| compound | case | method | remark | O K-edge XANES peak energy (peak 5 of 5) [eV] |
|---|---|---|---|---|
| amorphous In-Zn-O with In:Zn = 1:2 | O atom (neighbours Zn at 2.02 Å (which has 4 O), In at 2.12 Å (5 O), Zn at 2.16 Å (5 O), In at 2.19 Å (4 O); 2.85 Å from the defect) at an O vacancy (charge 0; the missing O was bonded to 2 In and 1 Zn; nearest metals Zn at 1.6 Å, In at 1.7 Å, In at 1.8 Å, In at 3.3 Å and Zn at 3.6 Å), smeared by 1 eV, energy axis anchored to the peak position measured for ZnO | r2SCAN with half a core hole | such values missed their lab check; a learned potential made the glass | 544.5 |
| amorphous In-Zn oxide (In:Zn = 2:1) | O atom (neighbours Zn at 1.97 Å (which has 4 O), In at 2.11 Å (4 O), In at 2.17 Å (6 O); 2.33 Å from the defect) at an O vacancy (charge +2; the missing O was bonded to 3 In and 1 Zn; nearest metals In at 2.1 Å, In at 2.2 Å, Zn at 2.3 Å, In at 2.7 Å and Zn at 3.2 Å), 1 eV broadening, energy scale calibrated to ZnO's measured peak | LAK with a full core hole on r2SCAN geometries | such values missed their lab check; a learned potential made the glass; includes a lasting rearrangement of the glass | 544.4 |
| reduced-density amorphous InGaZnO₄ (ρ = 4.75 g cm⁻³) | O atom (neighbours Ga at 1.85 Å (which has 4 O), Zn at 1.94 Å (4 O), Zn at 2.00 Å (4 O)), quenched structure 5 without defects, reorganized into a lower-energy form, spectrum broadened by 1 eV, energy scale aligned using the measured ZnO peak | r2SCAN with half a core hole | such values missed their lab check; a learned potential made the glass | 545.4 |
| amorphous Ga-Zn oxide (Ga:Zn = 1:2) | O atom (neighbours Ga at 1.83 Å (which has 4 O), Zn at 1.91 Å (4 O), Zn at 1.91 Å (4 O)), defect-free, quenched sample 7, rearranged to a lower form, 1 eV broadening, energy scale calibrated to ZnO's measured peak | r2SCAN with a full core hole | such values missed their lab check; a learned potential made the glass | 545.9 |